Computed values

1. AlGe2Pt5Si2Ti5 (I-4m2): r2SCAN (remark: the magnetic order is undecided) highest magnetic moment on any atom 0.13 μ_B, μ_0M_s 0.03 T, magnitude of the spin polarisation of the Fermi-level density of states 4 %, energy of the lowest non-ferromagnetic order relative to the ferromagnetic state 1 meV per magnetic atom
2. MnO6SiSn (P312): r2SCAN+U highest magnetic moment on any atom 2.54 μ_B, μ_0M_s 0.00 T, energy of the lowest non-ferromagnetic order relative to the ferromagnetic state -2 meV per magnetic atom